SevenNet-l3i5+D3(BJ) (machine-learned potential) run on LaBiAl2O6 [P4/nbm, #125] finished: maximum phonon frequency at Γ (simulation cell) = 750.0 cm-1, energy difference ΔE with respect to the I-42m ordered configuration = -2.039 meV per atom
MACE-MPA-0 (machine-learned potential) run on Pb2SnHgTe4 [Imm2, #44] finished: maximum phonon frequency at Γ (simulation cell) = 102.3 cm-1, energy difference ΔE with respect to the P4mm ordered configuration = 0.398 meV per atom
PET-OMAD-S (machine-learned potential) run on Tl2InSbS4 [P-42c] finished: maximum phonon frequency at Γ (simulation cell) = 339.7 cm-1, energy difference ΔE with respect to the I-42m ordered configuration = -0.767 meV per atom
PET-MAD-S 1.6 (machine-learned potential) run on ZnSiCl6 [P-3] finished: maximum phonon frequency at Γ (simulation cell) = 565.2 cm-1, energy difference ΔE with respect to the R-3 ordered configuration = -42.60 meV per atom
GGA-PBEsol run on InGaAlN3 [Cc] finished: maximum phonon frequency at Γ (simulation cell) = 692.7 cm-1, energy difference ΔE with respect to the Cm arrangement having 71% dissimilar-atom pairs = -0.389 meV per atom
PET-OMat-S (machine-learned potential) run on KTlTeCl6 [P4/nmm] finished: maximum phonon frequency at Γ (simulation cell) = 283.2 cm-1, energy difference ΔE with respect to the F-43m ordered configuration = 0.296 meV per atom
GGA-PBEsol run on LaGa3 [Pm-3m, #221] finished: maximum phonon frequency at Γ (simulation cell) = 179.9 cm-1, Voigt-Reuss-Hill Poisson ratio ν_VRH = 0.277, polycrystalline longitudinal elastic wave velocity v_l = 4.121 km/s, aggregate shear-wave velocity V_S = 2.288 km/s, Debye temperature from elastic wave velocities = 274.1 K
SevenNet-0 (machine-learned potential) run on Mg2RuO4 [Cmce, #64] finished: maximum phonon frequency at Γ (simulation cell) = 635.4 cm-1
MACE-MPA-0 (machine-learned potential) run on BaSrHfNbO6 [P42/mmc, #131] finished: maximum phonon frequency at Γ (simulation cell) = 704.7 cm-1, energy difference ΔE with respect to the F-43m ordered configuration = -2.516 meV per atom
PET-MAD-S 1.6 (machine-learned potential) run on TiTaNbN3 [C2/c, #15] finished: maximum phonon frequency at Γ (simulation cell) = 583.7 cm-1, energy difference ΔE with respect to the Imm2 ordered configuration = -2.767 meV per atom
GGA-PBEsol run on Sr2HfZrO6 [P4/mbm, #127] finished: maximum phonon frequency at Γ (simulation cell) = 808.0 cm-1, energy difference ΔE with respect to the I4/m ordered configuration = 0.087 meV per atom
r²SCAN run on ThSn2O6 [P-31m, #162] finished: maximum phonon frequency at Γ (simulation cell) = 682.0 cm-1